{"formula": "single Rh adatom on Rh(111) with 25% of the surface-layer atoms replaced by Zn", "xc": "RPBE", "remark": "not checked against measurements; the added element's arrangement is assumed", "hopping barrier along the easiest diffusion direction [eV]": 0.381}
{"formula": "clean Cu2O(111) surface", "case": "ordered monolayer of the carboxylic acid C3H6O2 (R-COOH → RCOO* + H*, R = ethyl, H* on a surface anion), 4.84 molecules per nm², 3 per cell", "xc": "optB88-vdW on rev-vdW-DF2 geometries", "remark": "this kind of calculation missed its lab check; such changes were mostly too negative; a non-stoichiometric surface may be more stable; not every molecule is bonded to the surface; protons moved, so the layer isn't quite the equation's product; includes a rearrangement of the surface", "surface-dipole contribution to the work function change on coating (vacuum-level step, no band bending) [eV]": -1.16}
{"formula": "Mo (molybdenum)", "sg": "Im-3m", "case": "F interstitial at a ⟨100⟩ edge dislocation, Burgers vector ⟨100⟩, line along ⟨011⟩, glide plane (011), one defect per 8.9 Å of line", "xc": "RPBE on PBEsol geometries", "remark": "the same calculation in r2SCAN missed its lab check in other metals", "defect–dislocation binding energy, positive for attraction [eV]": 3.93}
{"formula": "cyclo[C(C(CH)(CH2))CCHC(CH3)CHCH]* + O* → cyclo[C(C(CH)(CH2))CCHC(CH2)CHCH]* + OH* on Ru(10-15)", "xc": "optB88-vdW//rev-vdW-DF2", "remark": "not checked against measurements", "surface reaction energy ΔE, each adsorbate in its own cell [eV]": 0.03}
{"formula": "gas-phase DEA reaction HC3N + e⁻ → NCCC + H⁻", "case": "parent molecule: cyanoacetylene", "xc": "PBE0-D3(BJ)//ωB97X-D3(BJ)", "remark": "not checked against measurements", "0 K thermochemical limit for the reaction [eV]": 5.14}
{"formula": "SrCp2 adsorbed on α-cristobalite SiO2(101) with 4.9 single silanols per nm²", "case": "coverage 0.61 per nm², intact", "xc": "HSE06-D3//r²SCAN+rVV10", "remark": "the same calculation in r2SCAN+rVV10 missed its lab check", "energy of adsorption, negative when adsorption is favorable [eV]": -1.70}
{"formula": "gas-phase electron-impact dissociative ionization Mo(CO)4(PF3) + e⁻ → CO⁺ + Mo(CO)3(PF3) + 2e⁻", "xc": "B2GP-PLYP-D3(BJ)//ωB97X-D3(BJ)", "remark": "not checked against measurements", "0 K thermochemical limit for the reaction [eV]": 15.76}
{"formula": "defect complex V_O + 2 H near the heterointerface of an amorphous HfO2 film on amorphous InGaZn4O7", "case": "1.0 Å into the amorphous HfO2 from interface 1", "xc": "HISS", "remark": "one site in one model; one charge is only metastable; the passivant doesn't stay bonded at the defect; the defect moves or rebonds away from this site; its depth differs with its charge; the same calculation in HSE06 missed its lab check", "(+4/0) charge transition level above the a-InGaZn4O7 VBM [eV]": 3.87}
{"formula": "interstitial N in a stack of monoclinic ZrO2(010) between TiN(001) electrodes with 5.5 more O per nm²", "case": "0.7 Å from the electrode's outer plane at interface 1, 9.2×10¹³ per cm²", "xc": "PBEsol", "remark": "one site in one model; includes a wider rearrangement of the stack; another form of the defect shifts it differently; only its sign was checked against measurements", "ΔΦe, positive for increasing effective work function [eV]": 0.10}
{"formula": "2H-MoTe2 (P63/mmc) with a substitutional P_Te density of 5.4×10²⁰ cm⁻³ (2.08% of the Te sublattice)", "case": "bulk layered crystal, periodic array of neutral dopants, at the undoped r2SCAN+rVV10 lattice, no spin-orbit coupling", "xc": "r²SCAN on r²SCAN+rVV10 geometries", "remark": "not checked against measurements; its carriers are neither clearly free nor bound; the valence band edge is ill-defined", "computed VBM-referenced mean energy of the in-gap impurity band (IB) for minority spin [eV]": 0.26, "computed minority-spin in-gap impurity band minimum (energy above the VBM) [eV]": 0.19, "computed height of the minority-spin in-gap dopant band top above the VB edge [eV]": 0.34, "degree of filling of the minority-spin dopant band in the forbidden gap [%]": 3, "dopant (P) contribution to the spin-minority defect band in the gap [%]": 16, "weight on the first coordination shell of P of the minority-spin impurity band (IB) within the bandgap [%]": 20}
{"formula": "nickel (110) surface, bare before adsorption, with 11.8 × 10¹⁴ H atoms/cm² adsorbed", "case": "reaction 1/2 H2(g) → H(surface), 0.68 nm² cell", "xc": "RPBE//r²SCAN+rVV10", "remark": "r2SCAN+rVV10 missed its lab check; its electronic state is in doubt", "average reaction energy from zero to this coverage [eV]": -0.25, "average reaction energy from 8.8 per nm² to this coverage [eV]": -0.31}
{"formula": "otherwise clean silicon (001)-(2×1) surface", "case": "reaction Ge2H5* → GeH2* + GeH3* (decomposition of an adsorbed fragment; the group's GeH3 moves to a surface Si atom that is two bonds from its site, and its Ge atom bonds to a surface Si atom that is three or more bonds from its site) at the two atoms of one dimer (Si-Ge2H5 and Si-H), 2.36 nm² cell", "xc": "RPBE//r²SCAN+rVV10", "remark": "not checked against measurements; the surface rearranged as it relaxed", "ΔE to the best-site product found [eV]": -0.77}
{"formula": "scission of the bond between Al and CH3CH(CH2)CH3 in Al(CH3CH(CH2)CH3)2(acac)* giving Al(CH3CH(CH2)CH3)(acac)* + CH3CH(CH2)CH3* on the Al/Ni-terminated NiAl(110) slab", "case": "acac: acetylacetonate", "xc": "harmonic transition-state theory on rev-vdW-DF2", "remark": "this method missed its lab check on barriers", "log10 kf(200 °C) in s⁻¹": 6.2, "log10 kf(300 °C) in s⁻¹": 7.5, "log10 kf(400 °C) in s⁻¹": 8.4, "log10 of the reverse rate constant in s⁻¹ at 300 °C, per site at unit coverages": 2.4, "log10 of the fraction of gas-phase collisions with the surface that lead to reaction at 300 °C": -3.4}
{"formula": "wurtzite AlN with 16.7% Zn and 16.7% Si on the cation sublattice", "case": "(0001) film at -2% biaxial strain, one quasi-random Al32Zn8Si8N48 cell, single domain", "xc": "r2SCAN", "remark": "the same calculation in r2SCAN+rVV10 missed its lab check", "effective piezoelectric coefficient d33,f of a clamped film along the film normal [pm/V]": 1.91}
{"formula": "the reactant complex of the gas-phase abstraction Ru(PhEt)(chd) + CH3 → Ru(cyclo[CH2CHCHCHCHCH])(PhEt) + CH4", "case": "doublet; PhEt: ethylbenzene, chd: 1,3-cyclohexadiene", "xc": "ωB97M-V//ωB97X-D3(BJ)", "remark": "not checked against measurements", "enthalpy change from the free reactants at 298 K [kJ mol⁻¹]": -5.0}
{"formula": "layered hexagonal (held flat) AlN with Zn on 8.33% of the cation sites and Ta on 4.17% of the cation sites", "case": "stress-free, one quasi-random Al42Zn4Ta2N48 cell", "xc": "PBEsol", "remark": "the same calculation in HSE06 missed its lab check", "computed electronic band gap (counting any defect levels) [eV]": 1.76}
{"formula": "C dangling bond (backed by three C, a C on a Si site of the top layer) with N in place of the C near the interface of SiO2 on the polar faces of 4H-SiC (model 4)", "case": "1.1 Å into the 4H-SiC from interface 1, the Si face, (0001), of 4H-SiC against SiO2", "xc": "r2SCAN", "remark": "one site in one model; one charge is only metastable; the same calculation in HSE06 missed its lab check", "0/-1 trap level above the valence band edge of 4H-SiC [eV]": 2.71, "-1/-2 trap level above the valence band edge of 4H-SiC [eV]": 3.03}
{"formula": "amorphous TiO2 with 4.1 OH per nm²", "case": "ethanol adsorbed, 1.46 nm² cell", "xc": "transition-state theory on ωB97M-V//r²SCAN+rVV10", "remark": "not checked against measurements; one patch of a glass that a learned potential made", "Arrhenius activation energy of molecular desorption at 250 °C [eV]": 1.09, "decadic logarithm of the molecular desorption rate constant in s⁻¹ at 150 °C": 4.7, "decadic logarithm of the molecular desorption rate constant in s⁻¹ at 250 °C": 7.2, "decadic logarithm of the molecular desorption rate constant in s⁻¹ at 350 °C": 8.8, "decadic logarithm of the molecular desorption rate constant in s⁻¹ at 450 °C": 10.0}
{"formula": "single Ru adatom on free-standing monolayer h-BN with an H-terminated six-atom ring vacancy (6 rim atoms, one H each)", "xc": "RPBE on r²SCAN+rVV10 geometries", "remark": "not checked against measurements; a lower site may be missing; the atom pulls one of the sheet's from its place; a trap on the path costs more to leave; leaving the opening costs more", "barrier to cross the sheet from its landing position [eV]": 0.36}
{"formula": "gaseous BH(OSiMe3)", "case": "name: hydrido(trimethylsiloxo)boron", "xc": "ωB97M-V//ωB97X-D3(BJ)", "remark": "not checked against measurements", "adiabatic electron affinity EA_ad (anion undergoes rearrangement) [eV]": 1.32}
{"formula": "the reaction Al(CH3)2Cl* → Al(CH3)2* + Cl* on Al-terminated θ-CuAl2(001) precovered with 21.9 Cu per nm²", "case": "1.46 nm² cell", "xc": "optB88-vdW//rev-vdW-DF2", "remark": "the same calculation in rev-vdW-DF2 missed its lab check on clean surfaces' barriers; the surface itself rearranges; the layer rearranges into a lower form than its reference; an adsorbed state may be short-lived; the layer has a lower arrangement that the search missed; the barrier may be too high, as the path starts above the reactants' lowest state; counts from the reactant's rearranged layer; the top may be too high, as its layer is in a higher form than the reactant's; the layer is metastable", "activation barrier for the back reaction starting from separately adsorbed products [eV]": 1.06}
{"formula": "an interstitial O2 molecule in amorphous In-Ga-Zn oxide (In:Ga:Zn = 2:1:1)", "case": "at a site beside a void where it rests at charge 0 as a triplet O2 molecule, with O bonded to no metal, and O bonded to Zn at 2.49 Å", "xc": "HSE06", "remark": "a learned potential made the glass; not checked against measurements, and a related check on crystals missed; one site in one model", "(−2/0) level's depth below the conduction band minimum [eV]": 0.41, "(−1/0) level's depth below the conduction band minimum [eV]": 0.61, "(−2/−1) level's depth below the conduction band minimum [eV]": 0.22}
{"formula": "L12 Pt3In", "sg": "Pm-3m", "case": "r2SCAN structure", "xc": "r²SCAN + spin-orbit coupling", "ballistic conductance per unit area across the (001) plane [×10¹⁵ S/m²]": 0.615, "ballistic conductance per unit area across the (110) plane [×10¹⁵ S/m²]": 0.614, "ballistic conductance per unit area across the (111) plane [×10¹⁵ S/m²]": 0.626}
{"formula": "non-crystalline In-Ga oxide of metal composition In:Ga = 1:2", "case": "H atom (neighbours Ga at 1.67 Å (which has 4 O), Ga at 1.83 Å (5 O); nearest O at 2.29 and 2.42 Å; H at 2.23 Å) at an O vacancy holding two H (charge 0; as two H on metals; the missing O was bonded to 4 Ga; nearest metals Ga at 1.6 Å, Ga at 2.1 Å, Ga at 2.3 Å, Ga at 2.3 Å and Ga at 3.2 Å)", "xc": "HSE06 on r²SCAN geometries", "remark": "such values missed their lab check, which had only other elements; a learned potential made the glass", "²H quadrupole coupling constant C_Q [MHz]": 0.077, "ηQ": 0.07}
{"formula": "gas-phase dissociative ionization e⁻ + SiMe(OH) → Si(OH) + CH3⁺ + 2 e⁻", "xc": "CCSD(T)//ωB97X-D3(BJ)", "remark": "not checked against measurements", "0 K thermochemical limit for the reaction [eV]": 12.96}
{"formula": "AlN (aluminum nitride)", "case": "Ge substitutional on N, charge -1, atom: N with 4 Al at 1.85 to 1.90 Å, 3.2 Å from the defect", "xc": "r2SCAN", "ground-state q_Bader(N) [e]": -2.42, "defect-induced change in the Bader charge on nitrogen [e]": -0.01}
{"formula": "gaseous Ru(OH)2F4", "xc": "ωB97M-V//ωB97X-D3(BJ)", "remark": "the singlet is spin-contaminated, so the true gap may be twice this; spin-contaminated", "relative energy of the singlet (triplet taken as zero) [kJ mol⁻¹]": 25.3}
{"formula": "amorphous-phase InGaZnO4", "case": "O atom (neighbours Zn at 1.99 Å (which has 4 O), In at 2.01 Å (5 O), In at 2.18 Å (6 O); 3.32 Å from the defect) at an O vacancy (charge 0; the missing O was bonded to 1 In and 3 Zn; nearest metals Zn at 1.6 Å, In at 1.7 Å, Zn at 1.8 Å, Zn at 2.8 Å and Zn at 3.3 Å)", "xc": "r²SCAN with a full core hole", "remark": "such values missed their lab check; a learned potential made the glass; includes a lasting rearrangement of the glass", "O K-edge absorption onset shift relative to the same atom without the defect [eV]": -0.78, "change in oxygen K-edge X-ray absorption centroid energy from that of the same atom without the defect [eV]": 0.18}
{"formula": "OH-terminated amorphous HfO2 (6.7 OH nm⁻²)", "case": "butyltrihydroxysilane adsorbed, 1.19 nm² cell, gas at 10 Pa", "xc": "transition-state theory on rev-vdW-DF2//r²SCAN+rVV10", "remark": "not checked against measurements; one patch of a glass that a learned potential made", "lg θeq for molecular adsorption at 250 °C, with no reactions considered": -1.2}
{"formula": "Pt(111) whose terrace holds 3.7 F atoms per nm²", "case": "etch step *PtF3 + *F → PtF4(g) (the Pt is an adatom, and takes F from the terrace), 1.07 nm² cell", "xc": "r²SCAN+rVV10", "remark": "not checked against measurements", "ΔE to the adsorbed final state, prior to desorption [eV]": 0.00, "reaction energy, final state the adsorbed product in its most stable form found [eV]": -0.23}
{"formula": "the gas-phase dissociative electron attachment e⁻ + LaBr → La⁻ + Br", "xc": "ωB97M-V//ωB97X-D3(BJ)", "remark": "not checked against measurements; includes a large, rough spin-orbit shift; a ground state's spin is unsure; spin-contaminated; an atom's spin-orbit lowering may be too small", "0 K thermochemical limit for the reaction [eV]": 4.16}
{"formula": "amorphous In-Ga-Zn oxide (In:Ga:Zn = 3:1:2)", "case": "O atom (bonded to 3 In and 1 Zn at 1.98 to 2.59 Å), defect-free, quenched sample 2", "xc": "LAK on r²SCAN geometries", "remark": "such values missed their lab check; a learned potential made the glass", "nuclear quadrupole coupling constant C_Q of ¹⁷O [MHz]": 1.63}